In4P3N (space group Cm) by SevenNet-0 (machine-learned potential) -> formation energy -0.03 eV per atom